Ga3Al2P3As2 (space group R3m, #160) / PBEsol / lowest zone-centre optic mode frequency (negative when imaginary) 51.47 cm-1 / Tr(κ_L)/3 at 300 K 29.66 W/m-K / κ_L (⊥ c, 300 K) 35.07 W/m-K / c-axis lattice thermal conductivity at 300 K 18.84 W/m-K / average lattice thermal conductivity of the isotopically pure crystal at 300 K 30.15 W/m-K
In5As4Sb (space group I-4, #82) / r2SCAN+SOC / heat of formation -0.36 eV/atom